CHGNet 0.3.0 (machine-learned potential) predicts that Mn₆AlGaC₂ (Fm-3m) (under uniaxial strain of -1.6% in the [111] direction) has a volume of 11.0 Å³/atom.
PET-OMat-S+D3(BJ) (machine-learned potential) predicts that In₂GaSb₃ (Cc) has an energy of formation of -0.04 eV/atom.
GGA-PBEsol predicts that ScInAl₂N₄ (I-4) (under uniaxial strain of -2.4% in the [001] direction) has a lattice constant a of 4.729 Å, a lattice constant c of 8.855 Å, a density of 4.525 g/cm³, a mean distance to the nearest neighbour of 1.955 Å, a shortest distance from N to its first shell of neighbours of 1.899 Å and a longest distance from N to its first shell of neighbours of 2.159 Å.
r2SCAN meta-GGA gives PdCu₅Sn₂ (Pm) (under uniaxial strain of +1% in the [100] direction) a volume of 14.5 Å³/atom.